crystal & symmetry & system & functional & remark & result \\
\hline
AgY$_{2}$Mg & P4/mmm & - & LAK & - & cell volume per atom 26.7 Å³/atom \\
Sn$_{3}$NiBa & I4mm & under biaxial strain of -1% in the (001) plane & DFT-r2SCAN & - & D(E) averaged from about 0.2 eV below to about 0.2 eV above E$_{F}$ 0.342 states/eV per atom; total energy per atom referenced to zero strain 1.967 meV per atom; avg. in-plane stress (+ = tension) -1.287 GPa \\
MoTa$_{5}$ & Cmmm & - & DFT-PBEsol & - & D(E) averaged from about 0.2 eV below to about 0.2 eV above E$_{F}$ 1.112 states/eV per atom; Hill shear modulus 64.41 GPa; Young's modulus (Voigt–Reuss–Hill average) 175.9 GPa; Poisson's ratio ν$_{H}$ in the Hill approximation 0.365; longitudinal sound velocity v$_{l}$ (polycrystalline) 4.342 km s⁻¹; polycrystalline transverse sound velocity 2.001 km s⁻¹ \\
LaSrAsS & R3m & - & DFT-r2SCAN & without LO-TO splitting & top zone-centre optical mode 209 cm-1 \\
In2Al3As5 & Imm2 & - & AFQMC & - & cohesion energy 3.579 eV atom⁻¹ \\
NiCo$_{2}$Ta & P4/mmm & - & r2SCAN-L & - & net spin moment 0.21 μB/atom \\
In$_{5}$Tl$_{3}$S$_{4}$ & P3m1 & - & DFT-PBEsol & - & formation energy per atom -0.31 eV atom⁻¹ \\
LaRhIn5 & P4/mmm & - & DFT (LDA) & - & cell volume per atom 22.7 Å³/atom \\